Simulation summary

Ni$_2$P [I4/mcm]
functional: PBEsol
density of states within about 0.4 eV of the Fermi level: 0.598 states/eV per atom

Mn6Co7 [R-3m]
functional: v2-sregTM
remark: doubtful
density of states within about 0.4 eV of the Fermi level: 1.135 states/eV per atom
spin polarisation near the Fermi level: -15.55 %
largest spin moment on one atom: 3.421 μB

TiVSn2S8 [P-3m1], -1.2% biaxial strain in the (0001) plane
functional: rVV10
density of states within about 0.4 eV of the Fermi level: 0.295 states/eV per atom
spin polarisation near the Fermi level: 59.57 %
largest spin moment on one atom: 1.106 μB
energy relative to the unstrained cell: 2.643 meV/atom
mean in-plane stress, positive in tension: -1.807 GPa

Au$_4$LuO$_8$Y [I$\bar{4}$]
functional: r2SCAN
density of states within about 0.4 eV of the Fermi level: 0.535 states/eV per atom

AuIn$_4$La$_{12}$Pd [P$\bar{6}$2m], ε$_{biax}$ = -2.25% in the (0001) plane
functional: r2SCAN
density of states within about 0.4 eV of the Fermi level: 1.194 states/eV per atom
mean in-plane stress, positive in tension: -0.866 GPa

B$_5$Ga$_3$N$_6$Sb$_2$ [Pm]
functional: PBEsol
remark: doubtful: the cells may differ in a second way, such as a distortion that only some of them made, so their differences needn't come from the stated change
density of states within about 0.4 eV of the Fermi level: 0.128 states/eV per atom

Fe2PtNi9 [Cmmm]
functional: PBEsol
density of states within about 0.4 eV of the Fermi level: 1.097 states/eV per atom
spin polarisation near the Fermi level: -49.93 %
largest spin moment on one atom: 2.818 μB

Al$_2$CoFe$_5$ [Pbam], lattice parameters set to Fe$_5$CoGa$_2$ values
functional: LDA (VWN)
density of states within about 0.4 eV of the Fermi level: 0.905 states/eV per atom
spin polarisation near the Fermi level: -49.49 %
largest spin moment on one atom: 2.374 μB

AuCuIn$_6$Pd$_8$ [I4/mmm]
functional: SOGGA
density of states within about 0.4 eV of the Fermi level: 0.362 states/eV per atom

Au$_2$Nb$_3$V [Pm]
functional: HSE06
density of states within about 0.4 eV of the Fermi level: 0.516 states/eV per atom

Nb4Pd4Si3Ge [Pm], -1.2% uniaxial strain along [010]
functional: PBEsol
density of states within about 0.4 eV of the Fermi level: 0.569 states/eV per atom
energy relative to the unstrained cell: 0.842 meV/atom
uniaxial stress, positive in tension: -1.593 GPa

Al$_8$Mo$_2$W [C2/m]
functional: optPBE-vdW
density of states within about 0.4 eV of the Fermi level: 0.195 states/eV per atom

Rh2AgGe [Fm-3m]
functional: SCAN+rVV10
density of states within about 0.4 eV of the Fermi level: 0.485 states/eV per atom

Ag$_3$Au$_3$In$_5$Pd [P3m1], lattice parameters set to PdNi$_3$Au$_3$In$_5$ values
functional: PBEsol
density of states within about 0.4 eV of the Fermi level: 0.357 states/eV per atom

Pt$_2$Se$_8$VZr [P2/m]
functional: r2SCAN
density of states within about 0.4 eV of the Fermi level: 0.332 states/eV per atom
spin polarisation near the Fermi level: 39.78 %
largest spin moment on one atom: 1.533 μB

As$_3$GaIn$_2$ [C2/m], ε$_{biax}$ = -2% in the (001) plane
functional: vdW-DF-cx
density of states within about 0.4 eV of the Fermi level: 0.314 states/eV per atom